- CsTlNiBr6 (P312): r²SCAN+U+rVV10 mean Bader basin volume (Cs) 39.4 Å³, mean Bader basin volume (Tl) 19.5 Å³, mean Bader basin volume (Ni) 11.2 Å³, mean Bader basin volume (Br) 37.1 Å³